DFT results

theta-Al2O3 [C2/m], N on O's site next to a vacancy of O, in its lowest form at each charge / DD-r2SCAN (remark: not checked against measurements) / trace of the relaxation volume tensor for q = +1, EF at the VBM 3.2 Å³ / relaxation volume of the defect with charge +1, electron chemical potential at the CBM 10.5 Å³ / dE_f/dε_∥ ((001) biaxial strain, tension positive, charge state +1, EF = E_VBM) 1 meV/% / slope of defect formation energy vs. tensile strain, uniaxial stress along [100], charge +1, Fermi level at the valence band edge -3 meV/%
β-silicon nitride, O incorporated on the N sublattice complexed with an O interstitial (O_N–O_i), minimum-energy configuration at every charge state / DD-r2SCAN (remark: not checked against measurements) / Ω_rel at q = 0 2.9 Å³